Computed values

We ran r2SCAN+rVV10 on one HF molecule on free-standing monolayer h-BN with a divacancy (remark: r2SCAN+rVV10 missed its lab check on the few such cases measured; bonds of the sheet break open; one such state, which may not be the lowest) and found that its energy relative to the free gas (dissociated and chemisorbed) is -5.67 eV.